{"formula": "a shorted capacitor of wurtzite Al0.86Sc0.14N (0001) between MoSi2(110) electrodes", "case": "8 cation planes thick, ordered alloy with zigzag chains of the rarer cation, tetragonal MoSi2 strained to fit the film, abrupt single-domain model, at the interface that the polarization points away from", "xc": "r²SCAN+rVV10", "remark": "not checked against measurements; the electrode is strained by up to 7.5%; an electrode reconstructed", "areal density of contacts from the film's Sc to the electrode's Si [per nm²]": 4.9, "shortest length of contacts from the film's Sc to the electrode's Si [Å]": 2.73, "mean length of contacts from the film's Sc to the electrode's Si [Å]": 2.99, "areal density of contacts from the film's Al to the electrode's Mo [per nm²]": 6.6, "shortest length of contacts from the film's Al to the electrode's Mo [Å]": 2.83, "mean length of contacts from the film's Al to the electrode's Mo [Å]": 3.13}